Relaxed structures from a DFT study of these cases:
- bulk tetragonal (P4mm) PbTiO3; stress-free
- bulk cubic perovskite SrRuO3; stress-free
- a shorted capacitor of tetragonal (P4mm) PbTiO3 (001) between SrO-ended SrRuO3(001) electrodes; 17 cation planes thick, ending in TiO2, cubic perovskite SrRuO3 strained to fit the film, abrupt single-domain model

They can include metastable forms, forms that only their symmetry keeps from distorting, and reference structures, such as a clean host or a free molecule. Many lattices were held, and may come from another functional. Learned potentials proposed many of the starting structures, and made any amorphous part.

A periodic stack of film and electrode (1 Nb, 36 O, 8 Pb, 3 Ru, 4 Sr and 8 Ti atoms), relaxed in r2SCAN+rVV10 with its third lattice vector free:
60
Lattice="3.8785 0 0 0 3.8785 0 0 0 48.9909" pbc="T T T"
Ti 1.939 1.939 1.661
O 1.939 0 1.928
O 0 1.939 1.928
Pb 0 0 3.582
O 1.939 1.939 3.946
Ti 1.939 1.939 5.746
O 1.939 0 6.036
O 0 1.939 6.036
Pb 0 0 7.676
O 1.939 1.939 8.067
Ti 1.939 1.939 9.858
O 1.939 0 10.16
O 0 1.939 10.16
Pb 0 0 11.794
O 1.939 1.939 12.198
Ti 1.939 1.939 13.985
O 1.939 0 14.29
O 0 1.939 14.29
Pb 0 0 15.921
O 1.939 1.939 16.33
Ti 1.939 1.939 18.114
O 1.939 0 18.419
O 0 1.939 18.419
Pb 0 0 20.048
O 1.939 1.939 20.454
Ti 1.939 1.939 22.239
O 1.939 0 22.542
O 0 1.939 22.542
Pb 0 0 24.171
O 1.939 1.939 24.578
Ti 1.939 1.939 26.365
O 1.939 0 26.661
O 0 1.939 26.661
Pb 0 0 28.275
O 1.939 1.939 28.715
Nb 1.939 1.939 30.64
O 1.939 0 30.79
O 0 1.939 30.79
O 1.939 1.939 32.676
Sr 0 0 32.833
O 1.939 0 34.68
O 0 1.939 34.68
Ru 1.939 1.939 34.697
Sr 0 0 36.726
O 1.939 1.939 36.711
O 1.939 0 38.727
O 0 1.939 38.727
Ru 1.939 1.939 38.712
Sr 0 0 40.658
O 1.939 1.939 40.737
Ru 1.939 1.939 42.711
O 1.939 0 42.819
O 0 1.939 42.819
Sr 0 0 44.513
O 1.939 1.939 44.799
Ti 1.939 1.939 46.597
O 1.939 0 46.802
O 0 1.939 46.802
Pb 0 0 48.51
O 1.939 1.939 48.837

A periodic stack of film and electrode (1 Nb, 36 O, 8 Pb, 3 Ru, 4 Sr and 8 Ti atoms), relaxed in r2SCAN+rVV10 with its third lattice vector free:
60
Lattice="3.8785 0 0 0 3.8785 0 0 0 49.0623" pbc="T T T"
Pb 0 0 0.015
O 1.939 0 1.627
O 0 1.939 1.627
Ti 1.939 1.939 1.931
O 1.939 1.939 3.716
Pb 0 0 4.138
O 1.939 0 5.768
O 0 1.939 5.768
Ti 1.939 1.939 6.079
O 1.939 1.939 7.863
Pb 0 0 8.279
O 1.939 0 9.909
O 0 1.939 9.909
Ti 1.939 1.939 10.219
O 1.939 1.939 12.002
Pb 0 0 12.415
O 1.939 0 14.042
O 0 1.939 14.042
Ti 1.939 1.939 14.349
O 1.939 1.939 16.134
Pb 0 0 16.542
O 1.939 0 18.171
O 0 1.939 18.171
Ti 1.939 1.939 18.474
O 1.939 1.939 20.262
Pb 0 0 20.662
O 1.939 0 22.295
O 0 1.939 22.295
Ti 1.939 1.939 22.589
O 1.939 1.939 24.387
Pb 0 0 24.757
O 1.939 0 26.408
O 0 1.939 26.408
Ti 1.939 1.939 26.674
O 1.939 1.939 28.49
Pb 0 0 28.807
O 1.939 0 30.515
O 0 1.939 30.515
Ti 1.939 1.939 30.714
O 1.939 1.939 32.514
Sr 0 0 32.798
O 1.939 0 34.494
O 0 1.939 34.494
Ru 1.939 1.939 34.598
O 1.939 1.939 36.578
Sr 0 0 36.657
O 1.939 0 38.594
O 0 1.939 38.594
Ru 1.939 1.939 38.609
Sr 0 0 40.604
O 1.939 1.939 40.617
Ru 1.939 1.939 42.641
O 1.939 0 42.657
O 0 1.939 42.657
Sr 0 0 44.509
O 1.939 1.939 44.663
O 1.939 0 46.551
O 0 1.939 46.551
Nb 1.939 1.939 46.704
O 1.939 1.939 48.626
